{"compound": "gaseous SnF4(C2H4)", "system": "name: (ethylene)tetrafluorotin", "method": "ωB97M-V//ωB97X-D3(BJ)", "Sn 5s contribution to the orbital occupied by the extra electron in the fragmented anion [%]": 47, "F 2p contribution to the orbital occupied by the extra electron in the fragmented anion [%]": 33, "Sn 5p contribution to the orbital occupied by the extra electron in the fragmented anion [%]": 14, "portion of the attached electron's MO in the fragmented anion not spanned by the occupied free-atom shells [%]": 4, "square root of the mean-square radius of the fragmented anion's excess-electron orbital [Å]": 1.8}